Calculated properties

Task: estimate the PBEsol result for monoclinic Pd2GeSi [P21/m].
Answer: mean distance from the Pd site to its 10 nearest neighbours 2.688 Å

Q: What does PBEsol give for monoclinic NiPdIn2 [C2/m]?
A: The mean distance from the Pd site to its 10 nearest neighbours is 2.712 Å.

Q: What does PBEsol give for monoclinic IrPdNi2Si4 [Pm]?
A: The mean distance from the Pd site to its 10 nearest neighbours is 2.612 Å.

Q: What does r2SCAN give for monoclinic Pd2PtNiSi4 [Pm]?
A: The mean distance from the Pd site to its 10 nearest neighbours is 2.651 Å.